First-principles data

Formula  Symmetry  Case  Theory  Remark  Result
orthorhombic TaNb2  Fmmm  (001) biaxial strain, ε = -2.4%  LDA  -  DOS within ~0.2 eV of EF 1.466 states/eV per atom; ⟨vF⟩ 4.624 10⁵ m/s
trigonal Ni2NBr  P3m1  at a pressure of 10 GPa  revPBE  -  DOS within ~0.2 eV of EF 1.011 states/eV per atom
rock salt silver fluoride  -  (110) biaxial strain, ε = -1%  AM05  doubtful  DOS within ~0.2 eV of EF 0.188 states/eV per atom
tetragonal Fe3Ni3Cd2C2  P4mm  -  r²SCAN  -  DOS within ~0.2 eV of EF 0.720 states/eV per atom; spin polarization near EF -49.62 %; maximum spin magnetic moment on a single atom 2.560 Bohr magnetons